Crystal; System; Theory; Remark; Result
hydroxylated bixbyite In2O3(111), OH_br density = 3.4 nm⁻² (br = bridging); "reaction O-H* + O-InMe(dmp)* → (O)2In(dmp)* + CH4 (later ligand exchange; following O-H* + InMe2(dmp) → O-InMe(dmp)* + CH4; the grafted In is bonded to one O and one OH of the surface; dmp = 3-dimethylaminopropyl), 1.78 nm² surface cell"; transition-state theory on rev-vdW-DF2//r²SCAN+rVV10; "r2SCAN+rVV10 missed its lab check on barriers; a lower path may exist; may be largely strain"; "log10 of the rate constant of crossing the barrier in s⁻¹ (100 °C) -6.5; log10 of the rate constant of crossing the barrier in s⁻¹ (200 °C) -2.2; log10 of the rate constant of crossing the barrier in s⁻¹ (300 °C) 0.6; log10 of the rate constant of crossing the barrier in s⁻¹ (400 °C) 2.6"
HfO2 (amorphous, OH coverage 6.7 nm⁻²); "reaction O-ZrCl3* + H2O → O-ZrCl2(OH)* + HCl (co-reactant's ligand exchange; following O-H* + ZrCl4 → O-ZrCl3* + HCl; the grafted Zr is bonded to one O and one OH of the surface), 1.19 nm² supercell"; transition-state theory on rev-vdW-DF2//r²SCAN+rVV10; "r2SCAN+rVV10 missed its lab check on barriers; a higher saddle may lie on the way; one patch of a glass that a learned potential made; the barrier may be largely the molecule's release from another site; the products lie above the transition state; the saddle may be that of another motion"; log10 of the rate constant of crossing the barrier in s⁻¹ (from the adsorbed state, 400 °C) 8.2